{"formula": "ZnMg2BN3", "sg": "No. 194", "case": "-2.25% (0001) biaxial strain", "xc": "DFT-PBEsol", "mean electron effective mass [electron masses]": 0.23}
{"formula": "Al3GaP3As", "sg": "No. 160", "case": "with the lattice vectors of GaAl3P3Sb", "xc": "DFT-PBEsol", "remark": "doubtful", "mean electron effective mass [electron masses]": 0.33}
{"formula": "SbB3N4", "sg": "No. 8", "case": "with the lattice vectors of AlB3N4", "xc": "rev-vdW-DF2", "mean electron effective mass [electron masses]": 0.59}
{"formula": "PtZnF6", "sg": "No. 163", "xc": "DFT-PBEsol", "mean electron effective mass [electron masses]": 1.57}
{"formula": "Ag2CdSiS3Te", "sg": "Cm", "case": "+1.6% biaxial strain in the (001) plane", "xc": "DFT-PBEsol", "mean electron effective mass [electron masses]": 0.14}
{"formula": "LiSb3O4Br2", "sg": "No. 38", "case": "-2% (100) biaxial strain", "xc": "r²SCAN+D4+SOC", "mean electron effective mass [electron masses]": 0.53}
{"formula": "CuGaSi2O6", "sg": "R3", "case": "at 10 GPa", "xc": "DFT (r2SCAN)", "mean electron effective mass [electron masses]": 0.39}
{"formula": "NbBiO4", "sg": "No. 36", "case": "+1.5% (001) biaxial strain", "xc": "DFT-PBEsol", "mean electron effective mass [electron masses]": 0.81}
{"formula": "SnCsPBr6", "sg": "No. 149", "xc": "vdW-DF-cx", "mean electron effective mass [electron masses]": 0.77}
{"formula": "wurtzite ZnSe", "sg": "No. 186", "xc": "DFT-PBEsol", "mean electron effective mass [electron masses]": 0.10, "experiment": "ZnSe (cubic, F-43m): electron mass = 0.17 m_e"}
{"formula": "C10H24P2O4", "sg": "C2/m", "case": "-1% uniaxial strain along [001]", "xc": "rVV10", "mean electron effective mass [electron masses]": 2.07}
{"formula": "CsPbCoH6", "sg": "Cm", "xc": "DFT (r2SCAN)", "remark": "doubtful", "mean electron effective mass [electron masses]": 1.06}
{"formula": "GaBN2", "sg": "No. 39", "xc": "r²SCAN+rVV10", "mean electron effective mass [electron masses]": 0.51}
{"formula": "COSe", "sg": "No. 160", "case": "(10-10)-plane biaxial strain: +4.5%, cell clamped out of plane", "xc": "rVV10", "mean electron effective mass [electron masses]": 1.37}
{"formula": "Si2H8N2", "sg": "P21/c", "case": "at 2 GPa", "xc": "HSE06+D3", "mean electron effective mass [electron masses]": 0.59}
{"formula": "Zr2N2Te", "sg": "No. 71", "xc": "DFT (r2SCAN)", "remark": "doubtful", "mean electron effective mass [electron masses]": 0.40}